Calculated properties

Cs3CoBr5 [I4/mcm]; r2SCAN+rVV10; modulus of rigidity: 8 GPa; modulus of elasticity: 21 GPa
Cu3SiSe4 [I-42m]; r2SCAN+rVV10; modulus of rigidity: 26 GPa; modulus of elasticity: 71 GPa
Cu2ThGe2 [C2/m]; DFT (r2SCAN); modulus of rigidity: 66 GPa; modulus of elasticity: 168 GPa
Ca3Mg7Pt4 [C2/m]; DFT (r2SCAN); modulus of rigidity: 27 GPa; modulus of elasticity: 70 GPa
WSeS (tungsten sulfoselenide) [P-3m1]; r2SCAN+D4; modulus of rigidity: 38 GPa; modulus of elasticity: 93 GPa
Zr5TiN6 [C2/m]; DFT-PBEsol; modulus of rigidity: 158 GPa; modulus of elasticity: 397 GPa
ZnReTi2 [Fm-3m]; DFT (r2SCAN); modulus of rigidity: 70 GPa; modulus of elasticity: 187 GPa
B32 CdLi; DFT (r2SCAN); modulus of rigidity: 18 GPa; modulus of elasticity: 47 GPa
La2CaSb2 [P4/mbm]; DFT (r2SCAN); modulus of rigidity: 34 GPa; modulus of elasticity: 84 GPa
Mg2Mn3O8 [C2/m]; DFT (r2SCAN); modulus of rigidity: 60 GPa; modulus of elasticity: 159 GPa
GeSb2Se4 [R3m]; r2SCAN+rVV10; modulus of rigidity: 23 GPa; modulus of elasticity: 57 GPa
InTi4N2 [Cmcm]; DFT (r2SCAN); modulus of rigidity: 106 GPa; modulus of elasticity: 265 GPa
Bi4Si3O12 (bismuth orthosilicate) [I-43d]; DFT (r2SCAN); modulus of rigidity: 56 GPa; modulus of elasticity: 130 GPa
MnNdSi2 [Cmcm]; r2SCAN+rVV10; modulus of rigidity: 71 GPa; modulus of elasticity: 167 GPa
V5CuO12 [C2/m]; r2SCAN+U; modulus of rigidity: 61 GPa; modulus of elasticity: 154 GPa
Be4Ti [I4/mmm]; DFT (r2SCAN); modulus of rigidity: 100 GPa; modulus of elasticity: 237 GPa
CrHg8Ag16Si7O32 [P1]; DFT (r2SCAN); modulus of rigidity: 16 GPa; modulus of elasticity: 43 GPa
BaTi4O9 (barium tetratitanate) [Pmmn]; DFT (r2SCAN); modulus of rigidity: 60 GPa; modulus of elasticity: 159 GPa
Zr7AgO16 [P1]; DFT (r2SCAN); modulus of rigidity: 93 GPa; modulus of elasticity: 241 GPa
Al2Ni3Ca [P6/mmm]; r2SCAN+rVV10; modulus of rigidity: 68 GPa; modulus of elasticity: 171 GPa
PtGeS [Pca2_1]; DFT (r2SCAN); modulus of rigidity: 86 GPa; modulus of elasticity: 217 GPa
Rh4YGe2 [Pnma]; DFT (r2SCAN); modulus of rigidity: 65 GPa; modulus of elasticity: 174 GPa
Ta5Mo11 [P4/mmm]; DFT (r2SCAN); modulus of rigidity: 114 GPa; modulus of elasticity: 298 GPa
Hf2Mg [I4/mmm]; DFT (r2SCAN); modulus of rigidity: 46 GPa; modulus of elasticity: 115 GPa